DFT results

Within a fit to the RPA's screening (on r²SCAN's bands), monoclinic GaTe is found to have an inverse range of the screening of 1.17 Å⁻¹. monoclinic BiTlCl6 (C2/m, monoclinic) was studied in a fit to the RPA's screening (on r²SCAN's bands), where its inverse range of the screening equals 1.20 Å⁻¹. Within a fit to the RPA's screening (on r²SCAN's bands), CdI2-type MgBr2 (P-3m1) is found to have an inverse range of the screening of 1.22 Å⁻¹. trigonal MgI2 (P-3m1, trigonal) was studied in a fit to the RPA's screening (on r²SCAN's bands), where its inverse range of the screening equals 1.11 Å⁻¹. Within a fit to the RPA's screening (on r²SCAN's bands), KSbF6 (R-3) is found to have an inverse range of the screening of 1.47 Å⁻¹. monoclinic AlBe2LiSe4 (Pc, monoclinic) was studied in a fit to the RPA's screening (on r²SCAN's bands), where its inverse range of the screening equals 1.22 Å⁻¹. clinopyroxene ZnCaGe2O6 (C2/c, monoclinic) was studied in a fit to the RPA's screening (on r²SCAN's bands), where its inverse range of the screening equals 1.42 Å⁻¹. monoclinic AgLi3Cl4 (Cm, monoclinic) was studied in a fit to the RPA's screening (on r²SCAN's bands), where its inverse range of the screening equals 1.21 Å⁻¹. Within a fit to the RPA's screening (on r²SCAN's bands), orthorhombic PbI2 (Pmmn, orthorhombic) is found to have an inverse range of the screening of 1.09 Å⁻¹. Within a fit to the RPA's screening (on r²SCAN's bands), monoclinic Na9N3Cl8 (C2/m, monoclinic) is found to have an inverse range of the screening of 1.26 Å⁻¹. Within a fit to the RPA's screening (on r²SCAN's bands), rhombohedral Na4TeI2 (R-3m, rhombohedral) is found to have an inverse range of the screening of 1.04 Å⁻¹. orthorhombic ordered Ga0.8Al0.2As (Cmc2_1, orthorhombic) was studied in a fit to the RPA's screening (on r²SCAN's bands), where its inverse range of the screening equals 1.19 Å⁻¹. Within a fit to the RPA's screening (on r²SCAN's bands), orthorhombic Cu2SrSiSe4 (Ama2, orthorhombic) is found to have an inverse range of the screening of 1.23 Å⁻¹. sulvanite-type TaCu3Te4 was studied in a fit to the RPA's screening (on r²SCAN's bands), where its inverse range of the screening equals 1.24 Å⁻¹. NaCl-type CaTe was studied in a fit to the RPA's screening (on r²SCAN's bands), where its inverse range of the screening equals 1.18 Å⁻¹. LiGe2N3 (Cmc21) was studied in a fit to the RPA's screening (on r²SCAN's bands), where its inverse range of the screening equals 1.39 Å⁻¹. trigonal HfBrCl (P-3m1, trigonal) was studied in a fit to the RPA's screening (on r²SCAN's bands), where its inverse range of the screening equals 1.32 Å⁻¹. Within a fit to the RPA's screening (on r²SCAN's bands), tetragonal LaOI (P4/nmm, tetragonal) is found to have an inverse range of the screening of 1.27 Å⁻¹. Within a fit to the RPA's screening (on r²SCAN's bands), RbAs4O6I (P6/mmm) is found to have an inverse range of the screening of 1.26 Å⁻¹. Within a fit to the RPA's screening (on r²SCAN's bands), orthorhombic Na7B3N3Cl7 (Pmm2, orthorhombic) is found to have an inverse range of the screening of 1.24 Å⁻¹. monoclinic RbGeBr3 (P2_1/m, monoclinic) was studied in a fit to the RPA's screening (on r²SCAN's bands), where its inverse range of the screening equals 1.17 Å⁻¹. Within a fit to the RPA's screening (on r²SCAN's bands), rhombohedral PbCdB2O6 (R-3, rhombohedral) is found to have an inverse range of the screening of 1.42 Å⁻¹.